First-principles data

| formula | space group | case | theory | result |
|---|---|---|---|---|
| MgHf | R-3m | - | r2SCAN | density of states within about 0.2 eV of the Fermi energy 0.580 states/eV per atom; mean Fermi speed 3.967 10⁵ m/s |
| platinum silver tin antimonide PtAgSnSb | #31 | - | LDA | density of states within about 0.2 eV of the Fermi energy 0.481 states/eV per atom |
| Ti-Ni-In compound TiNi₂In | #225 | +1.5% biaxial strain in the (001) plane | PBEsol | density of states within about 0.2 eV of the Fermi energy 0.872 states/eV per atom; mean Fermi speed 2.730 10⁵ m/s; total energy per atom referenced to zero strain 2.839 meV atom⁻¹; avg. in-plane stress (+ = tension) 2.229 GPa |
| B1 SiC | - | - | rSCAN | density of states within about 0.2 eV of the Fermi energy 0.099 states/eV per atom; total energy per atom referenced to the zinc-blende (B3) structure 823.0 meV atom⁻¹ |